Computed values

a Si vacancy near the interface of Al2O3 on Si(001), 1.8 Å into the Si from interface 2, the lower (001) face of Si against Al2O3, at a site bonded to 4 Si / r²SCAN (remark: one site in one model; the defect moves or rebonds away from this site; includes a wider rearrangement of the stack; not converged with the cell's size; the same calculation in HSE06 missed its lab check) / U_eff = E(q+1) + E(q−1) − 2E(q) at q = +1: -1.28 eV
near-interface V_Ga for Si3N4 on polar-face Al0.25Ga0.75N, 0.7 Å into the Al0.25Ga0.75N from interface 1, the metal face, (0001), of Al0.25Ga0.75N against Si3N4, at a site bonded to 4 N / r²SCAN (remark: one site in one model; the same calculation in HSE06 missed its lab check) / U_eff = E(q+1) + E(q−1) − 2E(q) at q = -1: 0.57 eV / U_eff = E(q+1) + E(q−1) − 2E(q) at q = -2: 0.55 eV
O monovacancy near the interface of HfO2-capped, Ga-terminated GaAs(001), 0.4 Å into the amorphous HfO2 from interface 2, the lower cation-terminated (001) face of GaAs against HfO2, at a site bonded to 2 Ga + 1 Hf / r²SCAN (remark: one site in one model; a lower structure may be missing; the same calculation in HSE06 missed its lab check) / U_eff = E(q+1) + E(q−1) − 2E(q) at q = +1: -0.52 eV
interstitial C close to the interfaces between SiO2 and both polar basal faces of 4H-SiC (model 3), 1.5 Å into the 4H-SiC from interface 1, the Si face, (0001), of 4H-SiC against SiO2, bonded to 2 C + 1 Si at charge +2, bonded to 1 C + 3 Si at charge -2 / r²SCAN (remark: one site in one model; its depth differs with its charge; the same calculation in HSE06 missed its lab check) / U_eff = E(q+1) + E(q−1) − 2E(q) at q = -1: 0.58 eV
interstitial O in non-crystalline In-Ga oxide of metal ratio In:Ga = 2:1, at a site where it rests at charge 0 as a peroxide ion, with O bonded to In at 2.18 Å, In at 2.23 Å, In at 2.26 Å, and O bonded to In at 2.17 Å, In at 2.43 Å, In at 2.56 Å / HSE06 (remark: a learned potential made the glass; not checked against measurements, and a related check on crystals missed; a single hole may be bound too weakly; one site in one model; a lower form of another sort isn't counted) / correlation energy U: -1.38 eV
regular Si atom (as a self-trapping site) near the interface of amorphous HfO2 on amorphous SiO2, 2.2 Å into the amorphous SiO2 from interface 1, at a site bonded to 4 O / HSE06 (remark: one site in one model; this method missed its lab check) / U_eff = E(q+1) + E(q−1) − 2E(q) at q = -1: -0.47 eV
vacant O site near the junction of Al2O3 with the (001) surface of Ge, 0.6 Å into the amorphous Al2O3 from interface 2, the lower (001) face of Ge against Al2O3, at a site bonded to 1 Al + 2 Ge / TASK (remark: one site in one model; includes a wider rearrangement of the stack; not converged with the cell's size; the same calculation in HSE06 missed its lab check) / U_eff = E(q+1) + E(q−1) − 2E(q) at q = -1: -1.49 eV
Ga-on-As substitution close to the Al2O3/In0.5Ga0.5As(110) heterointerface, 5.1 Å into the In0.5Ga0.5As from interface 1, the upper (110) face of In0.5Ga0.5As against Al2O3, at a site bonded to 2 Ga + 2 In / r²SCAN (remark: one site in one model; the same calculation in HSE06 missed its lab check) / U_eff = E(q+1) + E(q−1) − 2E(q) at q = +1: 0.26 eV / U_eff = E(q+1) + E(q−1) − 2E(q) at q = 0: 0.27 eV / U_eff = E(q+1) + E(q−1) − 2E(q) at q = -1: 0.30 eV
interstitial Zn near the interface of amorphous SiO2 on amorphous InGaZnO4 (model 2), 0.7 Å into the amorphous SiO2 from interface 1, bonded to 4 O at charge +2, bonded to 4 O at charge 0 / HISS (remark: one site in one model; includes a wider rearrangement of the stack; the same calculation in HSE06 missed its lab check) / U_eff = E(q+1) + E(q−1) − 2E(q) at q = +1: -1.24 eV
interstitially incorporated H close to where the HfO2/SiO2 stack meets a strained Si0.75Ge0.25(001) layer pseudomorphic to Si, 1.4 Å into the amorphous SiO2 from interface 1, the upper (001) face of Si0.75Ge0.25 against SiO2, bonded to 2 Si at charge +1, bonded to 1 Si at charge -1 / r²SCAN (remark: one site in one model; its rebonding leaves an atom further out short of a bond; its depth differs with its charge; the same calculation in HSE06 missed its lab check) / U_eff = E(q+1) + E(q−1) − 2E(q) at q = 0: 0.44 eV
W at the Hf site near the interface of a-HfO2 on ML WS2, 2.2 Å into the amorphous HfO2 from interface 1, at a site bonded to 7 O / HSE06+D3(BJ) (remark: one site in one model; the defect moves or rebonds away from this site; not converged with the cell's size; its depth differs with its charge; this method missed its lab check) / U_eff = E(q+1) + E(q−1) − 2E(q) at q = +1: 0.61 eV / U_eff = E(q+1) + E(q−1) − 2E(q) at q = 0: -0.41 eV
Si on Al's site near the interface of amorphous Al2O3 on amorphous SiO2, 1.0 Å into the amorphous Al2O3 from interface 2, at a site bonded to 4 O / HSE06 (remark: one site in one model; this method missed its lab check) / U_eff = E(q+1) + E(q−1) − 2E(q) at q = 0: -0.72 eV
Si on Hf's site near the interface of amorphous HfO2 on amorphous InGaZn4O7, 2.5 Å into the amorphous HfO2 from interface 1, at a site bonded to 7 O / r²SCAN (remark: one site in one model; includes a wider rearrangement of the stack; involves a charge at which the stack's own anions bond to each other; not converged with the cell's size; the same calculation in HSE06 missed its lab check) / U_eff = E(q+1) + E(q−1) − 2E(q) at q = +1: -0.16 eV
interstitial H near the interface of HfO2 on GaN(0001), 1.0 Å into the amorphous HfO2 from interface 1, the Ga face, (0001), of GaN against HfO2, bonded to 1 O at charge +1, bonded to 2 Hf at charge -1 / HSE06 (remark: one site in one model; the H stays a proton, with its electrons on the stack's own atoms; not converged with the cell's size; this method missed its lab check) / U_eff = E(q+1) + E(q−1) − 2E(q) at q = 0: -2.40 eV
interstitial O in non-crystalline Ga-Zn oxide of metal ratio Ga:Zn = 1:2, at a site where it rests at charge 0 as a peroxide ion, with O bonded to Ga at 1.97 Å, Zn at 2.29 Å, and O bonded to Zn at 2.05 Å, Ga at 2.11 Å, Zn at 2.21 Å / HSE06 (relaxed in HSE06) (remark: a learned potential made the glass; not checked against measurements, and a related check on crystals missed; one site in one model) / correlation energy U: -0.67 eV
P_In near the Al2O3/In-terminated InP(001) interface, 0.9 Å into the InP from interface 1, the upper cation-terminated (001) face of InP against Al2O3, at a site bonded to 2 O + 2 P / HISS (remark: one site in one model; includes a wider rearrangement of the stack; not converged with the cell's size; a charge may be bound only by the small cell; the same calculation in HSE06 missed its lab check) / U_eff = E(q+1) + E(q−1) − 2E(q) at q = 0: 0.95 eV
interstitial O near the interface of amorphous HfO2 on amorphous InGaZnO4, 0.8 Å into the amorphous InGaZnO4 from interface 2, bonded to 1 Hf + 1 In + 1 O at charge +1, bonded to 1 Ga + 2 Hf at charge -2 / HSE06 (remark: one site in one model; includes a wider rearrangement of the stack; the defect moves or rebonds away from this site; not converged with the cell's size; its depth differs with its charge; this method missed its lab check) / U_eff = E(q+1) + E(q−1) − 2E(q) at q = -1: -1.91 eV
interstitial O atom near the interface of Al2SiO5 with GaN(0001), 1.3 Å into the GaN from interface 2, the N face, (000-1), of GaN against Al2SiO5, bonded to 4 Ga at charge +2, bonded to 3 Ga at charge -2 / HISS (remark: one site in one model; includes a wider rearrangement of the stack; the defect moves or rebonds away from this site; its depth differs with its charge; the same calculation in HSE06 missed its lab check) / U_eff = E(q+1) + E(q−1) − 2E(q) at q = +1: -0.47 eV
interstitial-type O defect near the boundary of non-crystalline HfO2 on non-crystalline In2O3, 1.4 Å into the amorphous In2O3 from interface 1, bonded to 2 In + 1 O at charge +2, bonded to 4 In at charge -2 / r²SCAN (remark: one site in one model; includes a wider rearrangement of the stack; the defect moves or rebonds away from this site; not converged with the cell's size; its depth differs with its charge; the same calculation in HSE06 missed its lab check) / U_eff = E(q+1) + E(q−1) − 2E(q) at q = +1: -0.35 eV
an O vacancy near the interface of nitrided SiO2 on Si0.75Ge0.25(110) strained to Si, 3.4 Å into the amorphous SiO2 from interface 1, at a site bonded to 2 Si / TASK (remark: one site in one model; the same calculation in HSE06 missed its lab check) / U_eff = E(q+1) + E(q−1) − 2E(q) at q = +1: -1.66 eV
Ge monovacancy near the interface between GeO2 and Ge(001), 0.1 Å into the amorphous GeO2 from interface 2, at a site bonded to 1 Ge + 3 O / HISS (remark: one site in one model; includes a wider rearrangement of the stack; the carrier is trapped on other atoms nearby; not converged with the cell's size; the same calculation in HSE06 missed its lab check) / U_eff = E(q+1) + E(q−1) − 2E(q) at q = +1: -0.50 eV
O interstitial in amorphous In-Ga-Zn-O (In:Ga:Zn = 2:1:2), at a site where it rests at charge 0 as a peroxide ion, with O bonded to Zn at 2.00 Å, In at 2.14 Å, and O bonded to Zn at 1.93 Å, In at 2.27 Å / HISS (remark: a learned potential made the glass; not checked against measurements, and a related check on crystals missed; a single hole may be bound too weakly; one site in one model; includes a lasting rearrangement of the glass) / correlation energy U: -0.66 eV
interstitial O atom in the vicinity of the SiO2/Si3N4 interface, 3.0 Å into the amorphous SiO2 from interface 1, bonded to 2 Si at charge 0, bonded to 2 Si at charge -2 / HSE06 (remark: one site in one model; the defect moves or rebonds away from this site; not converged with the cell's size; its depth differs with its charge; this method missed its lab check) / U_eff = E(q+1) + E(q−1) − 2E(q) at q = -1: -0.12 eV
an As vacancy near the interface of HfO2 on In-terminated InAs(001), 1.9 Å into the InAs from interface 1, the upper cation-terminated (001) face of InAs against HfO2, at a site bonded to 4 In / HISS (remark: one site in one model; not converged with the cell's size; the same calculation in HSE06 missed its lab check) / U_eff = E(q+1) + E(q−1) − 2E(q) at q = +2: -0.26 eV / U_eff = E(q+1) + E(q−1) − 2E(q) at q = +1: 0.75 eV